When BaPbHf2O6 (P4/mmm, #123) is calculated with DFT-PBEsol, the theoretical smallest direct gap is 3.513 eV. When Lu2YSc3O9 (P3m1) (-3% biaxial strain in the (0001) plane) is calculated with DFT-r2SCAN, the theoretical smallest direct gap is 4.543 eV. We ran PW91 on Al3GaSb2As2 (Fmm2, #42) and found that its theoretical smallest direct gap is 0.492 eV. We ran GW (G0W0 from LDA) on MgHgCl4 (P-4m2, #115) and found that its theoretical smallest direct gap is 4.169 eV. We ran SCAN on CaCO3 (Pnma) and found that its theoretical smallest direct gap is 5.439 eV. When MgPb2S2Se (P3m1, #156) is calculated with HSEsol, the theoretical smallest direct gap is 2.114 eV. When MgGeSn4O6 (P4mm, #99) (P = 1.5 GPa) is calculated with DFT (LDA), the theoretical smallest direct gap is 1.231 eV. When wurtzite ZnS (P63mc) (started as wurtzite) is calculated with DFT-PBEsol, the theoretical smallest direct gap is 1.947 eV. In the lab, it shows a band gap of 3.91 eV (2H, 2 K, gap at Gamma).